DFT results

CaGeO3 wollastonite (space group #2), Se substitutional on O (site 8 of 9), 1 in 18
functional: DFT-HSE06
ΔE_sub: 3.8 eV

W4MoS10 (space group #160), I substitutional on S (site 5 of 10), 1 in 30
functional: DFT (LDA)
remark: doubtful: it includes the strain energy of another functional's geometry
ΔE_sub: 1.9 eV